O vacancy near the amorphous SiO2/β-Ga2O3(-201) interface, 3.7 Å into the β-Ga2O3 from interface 1, at a site bonded to 3 Ga, Fermi level at the VBM of β-Ga2O3, against O2 molecules; r2SCAN (remark: one site in one model; not checked against measurements); formation energy (q = 0) 4.38 eV
cubic zinc-blende AlN with 4.17% of the cations substituted by Ga and 4.17% by Gd, stress-free, one quasi-random Al44Ga2Gd2N48 cell; HSE06 on r²SCAN+rVV10 geometries (remark: not checked against measurements; 4f levels left out); VBM relative to wurtzite, aligned at the anions -0.02 eV; CBM offset from the wurtzite phase with alignment at the anions -0.87 eV
reaction H2* + Cl* → HCl* + H* on Al/Cu-terminated η2-CuAl(001) (axes b < c < a); r²SCAN+rVV10//rev-vdW-DF2 (remark: the same calculation in rev-vdW-DF2 missed its lab check); activation energy E_a (reference: reactants adsorbed separately) 1.82 eV
3C-carborundum (F-43m), Br_C defect, charge +1, no free-carrier scattering, 1e20 defects/cm³; PBEsol (partly with r²SCAN force constants) + T-matrix and Boltzmann transport (remark: the same calculation in r2SCAN missed its lab check on dopants that give free carriers; may not be converged in the phonon mesh; from a small supercell, whose images affect the defect strongly); lattice thermal conductivity at 300 K with defect scattering from the mass difference only 211 W m-1 K-1
β-Si3N4 (P63/m), C on Si's site next to Ge on Si's site, net spin 1 μB at charge +1 and 0 μB at charge 0, in a metastable form at charge 0; r2SCAN (remark: such values missed their lab check); reorganization energy in charge state 0, from the optimized geometry of charge state +1 1.37 eV
sinoite (disilicon dinitride oxide), C_N–N_O complex, in its lowest form at each charge; DD-r²SCAN (remark: the supercell may bias an open shell's anisotropy; not checked against measurements); strain derivative of the defect formation energy, dE_f/dε, for biaxial tension in the (001) plane, q = -1, E_F at the VBM -149 meV/%; first derivative of the defect formation energy with respect to tensile strain, [100] uniaxial stress, q = -1, Fermi level pinned at the top of the valence band -88 meV/%
normal Si-O bond in the near-interface region of the Si4O5N2/Si(001) stack, 1.4 Å into the amorphous Si4O5N2 from interface 1, total charge 0, reaction: among the atoms of Si-O + H2, a step that breaks H-H and forms Si-H and O-H; RPBE (remark: one path at one site in one model; the products have a lower arrangement; not checked against measurements); final-state energy, E_FS, with the bare neutral site and H2 in the gas phase as the energy zero 1.98 eV
AlN (aluminium nitride), B_Al–Y_Al complex, in its lowest form at each charge; r2SCAN (remark: not checked against measurements); relaxation volume ΔV_rel of the 0 charge state 5.9 Å³; slope of the defect formation energy versus biaxial strain in the (001) plane (tensile positive) for charge state 0 -252 meV/%; strain derivative of the defect formation energy for uniaxial stress along [100] (tensile strain positive), charge state 0, minimum over defect orientations -139 meV/%; maximum ∂E_form/∂ε over orientations, uniaxial tension along [100] with lateral relaxation, charge state 0 7 meV/%
Co atom inserted into amorphous ZrO2, charge +2, Fermi level at mid-gap, mean over cells' lowest sites; HSE06 on r²SCAN geometries (remark: not checked against measurements; a learned potential made the glass); solution energy relative to a free cobalt atom -4.91 eV
vitreous ZrSiO4, one H2O molecule, at one cell's bottleneck, in a ring of 4 Zr, 3 Si and 7 O atoms, centred 1.6 Å from the nearest atom of the undisturbed glass, closest contact H to O 1.71 Å; r²SCAN+rVV10 (remark: a learned potential made the glass; for the intact gas, which may also react with the glass); length of the activated jump 2.2 Å; largest shift in position of a glass atom from before to after the hop 1.7 Å; hopping barrier for that one jump from its shallower minimum, using coarser settings 0.67 eV; E_m of that single hop from its lower-energy site (coarser settings) 1.45 eV
Ge (Fd-3m) with Ti on 0.781% of the Ge sites (3.4×10²⁰ cm⁻³), periodic array of neutral dopants, at the undoped r2SCAN lattice, no spin-orbit coupling, conduction band edge taken at L; TASK on r²SCAN geometries (remark: not checked against measurements); electron–dopant coupling strength (RMS matrix element × cell volume, Δk = 0.96 Å⁻¹, 0.02 eV from the CB edge) 87 eV Å³
the gas-phase dissociative ionization e⁻ + Hdmap → CH3CH(CH2)OH + NMe2⁺ (rearranged) + 2 e⁻, parent molecule: 1-dimethylamino-2-propanol; PBE0-D3(BJ)//ωB97X-D3(BJ); thermodynamic threshold (T = 0 K) 9.17 eV